Computed values

Task: estimate the HSE06-D3(BJ)//r²SCAN+rVV10 result for the reaction O-SiMe3* + Ta(NMe2)5 → O-Ta(NMe2)4* + SiMe3(NMe2) (inhibitor's displacement; following O-H* + SiMe3(NMe2) → O-SiMe3* + HNMe2; the grafted Si is bonded to one O of the surface) on hydroxylated α-cristobalite SiO₂(101) with 4.9 single silanols per nm² (surface supercell of 1.63 nm²) (remark: not checked against measurements).
Answer: adsorption energy of the reactant before it reacts (negative values mean binding) -1.06 eV, reaction energy after desorption of the gaseous product, relative to the separated reactants -0.36 eV, best-site reaction energy including product desorption, from separated reactants to separated products (best of the sites found) -0.46 eV, reaction energy from separated reactants to adsorbed products, before desorption -0.79 eV and E_des of the gaseous product 0.43 eV

Task: estimate the ωB97M-V//r²SCAN+rVV10 result for the etch step (*N)2SiF2 + HCl(g) → (*N)SiClF2 + *NH (HCl breaking the Si-N back bond; once the site has reacted with 1 HF; the site also has a dative bond to *NH2) on β-phase Si₃N₄(0001) with mixed surface termination, 6.0 NH₂ plus 6.0 NH per nm² (cell area 1.50 nm²) (remark: not checked against measurements; a proton is already shared or passed in the adsorbed state).
Answer: ΔE_ads before reaction (negative if bound) -0.91 eV

Task: estimate the HSE06-D3(BJ)//r²SCAN+rVV10 result for the etch step (*Si)2(*SiF)SiF + NF3(g) → (*Si)(*SiF)SiF2 + *Si(NF2) (NF3 breaking the Si-Si back bond) on F-Si(100) surface (2×1, 1 F on each dimer atom) (in-plane cell area of 1.18 nm²) (remark: not checked against measurements).
Answer: ΔE_ads prior to reaction (< 0 when bound) -0.12 eV and reaction energy E_rxn of product formation at the best site located, referenced to infinitely separated reactants -2.01 eV

Task: estimate the ωB97M-V//r²SCAN+rVV10 result for the reaction O-H* + ZnEt2 → O-ZnEt* + C2H6 (first ligand exchange) on hydroxylated hexagonal La₂O₃(0001) surface with 10.0 OH/nm² (surface supercell of 1.20 nm²) (remark: not checked against measurements).
Answer: adsorption energy of the reactant before it reacts (negative values mean binding) -1.26 eV, reaction energy after desorption of the gaseous product, relative to the separated reactants -1.58 eV, reaction energy from separated reactants to adsorbed products, before desorption -1.97 eV and E_des of the gaseous product 0.39 eV

Task: estimate the HSE06-D3(BJ)//r²SCAN+rVV10 result for the etch step (*Ge)3GeH + N2O(g) → (*Ge)2GeH-O-*Ge + N2(g) (N2O inserting O into the Ge-Ge back bond) on (111)-oriented germanium in which every top surface atom carries one H atom (in-plane cell area of 1.25 nm²) (remark: not checked against measurements).
Answer: ΔE_ads prior to reaction (< 0 when bound) -0.16 eV, relative energy of the separated products (separated reactants = 0) -2.11 eV, reaction energy from separated reactants to adsorbed products -2.23 eV and desorption energy of the gas-phase product 0.12 eV

Task: estimate the r²SCAN+rVV10 result for the reaction N2H4 → NHNH2* + H* (dissociative adsorption) on clean copper (110) surface (surface supercell of 1.08 nm²) (remark: not checked against measurements).
Answer: adsorption energy of the reactant before it reacts (negative values mean binding) -1.50 eV, energy change on going from the separated reactants to the product -1.02 eV and E_rxn at the most stable site found (product vs. separated reactants) -1.29 eV

Q: What does HSE06-D3(BJ)//r²SCAN+rVV10 with a CCSD(T) cluster correction give for the etch step (*C)3Si• + BCl3(g) → (*C)3SiCl + BCl2(g) (the dangling bond taking Cl from BCl3) on SiC (4H polytype, (0001) surface, each top Si singly H-terminated) (in-plane cell area of 0.98 nm²) (remark: not checked against measurements; on the hexagonally stacked one of this polytype's two terraces)?
A: The ΔE_ads prior to reaction (< 0 when bound) is -0.37 eV, the relative energy of the separated products (separated reactants = 0) is 0.10 eV, the reaction energy from separated reactants to adsorbed products is -0.21 eV and the desorption energy of the gas-phase product is 0.31 eV.

Q: What does HSE06-D3(BJ)//r²SCAN+rVV10 with a CCSD(T) cluster correction give for the reaction NH2(g) + H* → NH3(g) (abstraction by a radical) at a surface C atom on hydrogen-covered diamond (001) with 2×1 periodicity (surface supercell of 1.01 nm²) (remark: not checked against measurements)?
A: The adsorption energy of the reactant before it reacts (negative values mean binding) is -0.11 eV, the reaction energy after desorption of the gaseous product, relative to the separated reactants is -0.13 eV, the reaction energy from separated reactants to adsorbed products, before desorption is -0.33 eV and the E_des of the gaseous product is 0.21 eV.